{"compound": "SnPbTe₂", "space_group": "#51", "system": "neutral tin antisite on the lead site, 32-site supercell, all Δμ = 0 relative to the elemental phases", "method": "rMS-RPBEl", "remark": "doubtful: it includes the strain energy of another functional's geometry", "formation energy [eV]": 0.3}
{"compound": "Pt₂BaAs₂", "space_group": "#139", "system": "neutral platinum vacancy defect, 25-site supercell, all Δμ = 0 relative to the elemental phases", "method": "HSE06", "remark": "doubtful: it includes the strain energy of another functional's geometry", "formation energy [eV]": 1.2}
{"compound": "In₂FeY₆", "space_group": "#189", "system": "neutral indium antisite on the yttrium site (14-fold site), 27-site supercell, all Δμ = 0 relative to the elemental phases", "method": "PBEsol", "formation energy [eV]": -0.6}
{"compound": "AuNaS₂O₈", "space_group": "#14", "system": "neutral sodium vacancy defect, 48-site supercell, all Δμ = 0 relative to the elemental phases", "method": "HSE06", "remark": "doubtful: it includes the strain energy of another functional's geometry", "formation energy [eV]": 6.8}
{"compound": "In6Ga2As7Sb", "space_group": "Cm", "system": "neutral Sb-on-In antisite (site 3 of 6), 48-atom cell, from the pure elements", "method": "PET-OMat-S+D3(BJ) (machine-learned potential)", "formation energy [eV]": 1.6}
{"compound": "ordered Cd₀.₃₇₅Zn₀.₆₂₅Te", "space_group": "#160", "system": "neutral tellurium vacancy defect (site 1 of 8), 48-site supercell, all Δμ = 0 relative to the elemental phases", "method": "PET-OMat-S+D3(BJ) (machine-learned potential)", "formation energy [eV]": 3.0}
{"compound": "Al₄Ga₃P₆As", "space_group": "#160", "system": "neutral aluminum vacancy defect (site 4 of 4), 42-site supercell, all Δμ = 0 relative to the elemental phases", "method": "optPBE-vdW", "remark": "doubtful: it includes the strain energy of another functional's geometry", "formation energy [eV]": 5.0}
{"compound": "NaFrH₂", "space_group": "#129", "system": "neutral sodium vacancy defect, 32-site supercell, all Δμ = 0 relative to the elemental phases", "method": "r2SCAN", "remark": "doubtful: the cell's symmetry or starting geometry may have kept it from a lower structure", "formation energy [eV]": 3.0}
{"compound": "AgPdPtMg", "space_group": "#47", "system": "neutral silver vacancy defect, 32-site supercell, all Δμ = 0 relative to the elemental phases", "method": "HSE06", "remark": "doubtful: it includes the strain energy of another functional's geometry", "formation energy [eV]": 1.4}
{"compound": "BiSb2Te4", "space_group": "R-3m", "system": "neutral Te vacancy (6-fold site), 28-atom cell, from the pure elements", "method": "r2SCAN+D3(BJ)", "formation energy [eV]": -0.1}
{"compound": "WZrPdSe₆", "system": "neutral tungsten antisite on the selenium site (site 6 of 6) in a sheet, 27-site supercell, all Δμ = 0 relative to the elemental phases", "method": "HSE06", "remark": "doubtful: it includes the strain energy of another functional's geometry", "formation energy [eV]": 4.0}
{"compound": "Hf₅S₂Se₆Te₂", "space_group": "#156", "system": "neutral tellurium vacancy defect (site 2 of 2), 45-site supercell, all Δμ = 0 relative to the elemental phases", "method": "SevenNet-0 (machine-learned potential)", "remark": "doubtful: it includes the strain energy of another functional's geometry", "formation energy [eV]": 2.0}